Computed values

Within r²SCAN, Ca<sub>2</sub>Mg<sub>2</sub>As<sub>2</sub>O (I4/mmm) is found to have a VB1–VB2 splitting of 0.00 eV.
C<sub>8</sub>H<sub>12</sub>N<sub>2</sub>S<sub>4</sub> (P2<sub>1</sub>/c) was studied in r2SCAN+rVV10, where its VB1–VB2 splitting equals 0.00 eV.
Within r²SCAN, Sr2WN3 (P-1) is found to have a VB1–VB2 splitting of 1.58 eV.
BaPdF4 (Fddd) was studied in r²SCAN, where its VB1–VB2 splitting equals 0.00 eV.